DFT results

intermetallic V6MnFe in P4/mmm was studied in DFT (r2SCAN), where its 3d-projected local density of states at the Fermi level per eV per vanadium atom equals 0.75, its 3d-projected local density of states at the Fermi level per eV per manganese atom equals 0.37 and its 3d-projected local density of states at the Fermi level per eV per iron atom equals 0.42.
ZrTiSn in P4/nmm was studied in DFT (r2SCAN), where its 4d-projected local density of states at the Fermi level per eV per zirconium atom equals 0.75, its 3d-projected local density of states at the Fermi level per eV per titanium atom equals 0.70, its 5s-projected local density of states at the Fermi level per eV per tin atom equals 0.003 and its 5p-projected local density of states at the Fermi level per eV per tin atom equals 0.080.
Within DFT (r2SCAN), zirconium nickel silicide (Zr2Ni3Si) in P6_3/mmc is found to have a 4d-projected local density of states at the Fermi level per eV per zirconium atom of 1.03, a 3d-projected local density of states at the Fermi level per eV per nickel atom of 0.58 and a 3p-projected local density of states at the Fermi level per eV per silicon atom of 0.16.
Within DFT (r2SCAN), intermetallic YSc2Au in Cmcm is found to have a 4d-projected local density of states at the Fermi level per eV per yttrium atom of 0.92, a 3d-projected local density of states at the Fermi level per eV per scandium atom of 0.76 and a 5d-projected local density of states at the Fermi level per eV per gold atom of 0.051.
Within DFT (r2SCAN), Ca2Pt4AuSi3 in P-4m2 is found to have a 3d-projected local density of states at the Fermi level per eV per calcium atom of 0.33, a 5d-projected local density of states at the Fermi level per eV per platinum atom of 0.38, a 5d-projected local density of states at the Fermi level per eV per gold atom of 0.14 and a 3p-projected local density of states at the Fermi level per eV per silicon atom of 0.56.
Within DFT (r2SCAN), scandium cobalt indium germanide (Sc3CoIn3Ge2) in P-62m is found to have a 3d-projected local density of states at the Fermi level per eV per scandium atom of 0.54, a 3d-projected local density of states at the Fermi level per eV per cobalt atom of 0.36, a 5s-projected local density of states at the Fermi level per eV per indium atom of 0.013, a 5p-projected local density of states at the Fermi level per eV per indium atom of 0.12, a 4s-projected local density of states at the Fermi level per eV per germanium atom of 0.012 and a 4p-projected local density of states at the Fermi level per eV per germanium atom of 0.066.
Within DFT (r2SCAN), bismuth cobalt selenide (BiCoSe) in Pmn2_1 is found to have a 6s-projected local density of states at the Fermi level per eV per bismuth atom of 0.019, a 6p-projected local density of states at the Fermi level per eV per bismuth atom of 0.11, a 3d-projected local density of states at the Fermi level per eV per cobalt atom of 0.28 and a 4p-projected local density of states at the Fermi level per eV per selenium atom of 0.099.
praseodymium monoarsenide in P4/mmm was studied in r2SCAN+rVV10, where its 5d-projected local density of states at the Fermi level per eV per praseodymium atom equals 0.37, its 4s-projected local density of states at the Fermi level per eV per arsenic atom equals 0.007 and its 4p-projected local density of states at the Fermi level per eV per arsenic atom equals 0.13.
intermetallic Sr2PtCu3 in Pmm2 was studied in DFT (r2SCAN), where its 4d-projected local density of states at the Fermi level per eV per strontium atom equals 0.36, its 5d-projected local density of states at the Fermi level per eV per platinum atom equals 0.23 and its 3d-projected local density of states at the Fermi level per eV per copper atom equals 0.096.
zirconium palladium telluride (Zr6PdTe2) in P-62m was studied in DFT (r2SCAN), where its 4d-projected local density of states at the Fermi level per eV per zirconium atom equals 0.64, its 4d-projected local density of states at the Fermi level per eV per palladium atom equals 0.17, its 5s-projected local density of states at the Fermi level per eV per tellurium atom equals 0.007 and its 5p-projected local density of states at the Fermi level per eV per tellurium atom equals 0.044.
Within DFT (r2SCAN), intermetallic LaAg4Al2 in I4/mmm is found to have a 5d-projected local density of states at the Fermi level per eV per lanthanum atom of 0.91, a 4f-projected local density of states at the Fermi level per eV per lanthanum atom of 0.096, a 4d-projected local density of states at the Fermi level per eV per silver atom of 0.057 and a 3p-projected local density of states at the Fermi level per eV per aluminum atom of 0.43.
lanthanum ruthenium silver carbide (La8RuAg2C) in P-1 was studied in DFT (r2SCAN), where its 5d-projected local density of states at the Fermi level per eV per lanthanum atom equals 0.97, its 4f-projected local density of states at the Fermi level per eV per lanthanum atom equals 0.081, its 4d-projected local density of states at the Fermi level per eV per ruthenium atom equals 0.22, its 4d-projected local density of states at the Fermi level per eV per silver atom equals 0.064 and its 2p-projected local density of states at the Fermi level per eV per carbon atom equals 0.20.
Fe4Ir15Pd in P4/mmm was studied in DFT (r2SCAN), where its 3d-projected local density of states at the Fermi level per eV per iron atom equals 0.49, its 5d-projected local density of states at the Fermi level per eV per iridium atom equals 0.95 and its 4d-projected local density of states at the Fermi level per eV per palladium atom equals 0.83.
La6CoRuSn2 in I4/mmm was studied in DFT (r2SCAN), where its 5d-projected local density of states at the Fermi level per eV per lanthanum atom equals 0.65, its 4f-projected local density of states at the Fermi level per eV per lanthanum atom equals 0.086, its 3d-projected local density of states at the Fermi level per eV per cobalt atom equals 0.19, its 4d-projected local density of states at the Fermi level per eV per ruthenium atom equals 0.27, its 5s-projected local density of states at the Fermi level per eV per tin atom equals 0.006 and its 5p-projected local density of states at the Fermi level per eV per tin atom equals 0.15.
Within DFT (r2SCAN), copper gallium silicide (Cu15Ga4Si) in P4/mmm is found to have a 3d-projected local density of states at the Fermi level per eV per copper atom of 0.089, a 4s-projected local density of states at the Fermi level per eV per gallium atom of 0.064, a 4p-projected local density of states at the Fermi level per eV per gallium atom of 0.46 and a 3p-projected local density of states at the Fermi level per eV per silicon atom of 0.46.
FeRh4Pt5 in Pmmm was studied in DFT (r2SCAN), where its 3d-projected local density of states at the Fermi level per eV per iron atom equals 0.77, its 4d-projected local density of states at the Fermi level per eV per rhodium atom equals 1.88 and its 5d-projected local density of states at the Fermi level per eV per platinum atom equals 0.99.